GGA-PBEsol run on ordered Hf0.5Zr0.5In0.5Al0.5 (P4mm), Fe_Al center, 1 in 8 finished: energy of substitution = 0.84 eV